{"compound": "CaF8Sr3", "space_group": "No. 221", "method": "GW (G₀W₀@r2SCAN)", "calculated band gap Eg [eV]": 10.34}
{"compound": "copper molybdate-III", "space_group": "No. 2", "system": "ε_biax = -3% in the (010) plane", "method": "hybrid DFT (HSE06)", "remark": "not the ground state", "calculated band gap Eg [eV]": 2.77}
{"compound": "FeMn2Ni", "space_group": "No. 25", "system": "pressure: 4 GPa", "method": "hybrid DFT (HSE06)", "calculated band gap Eg [eV]": 0.00}
{"compound": "Ge2Si5Sn", "space_group": "No. 160", "method": "SCAN+rVV10", "calculated band gap Eg [eV]": 0.28}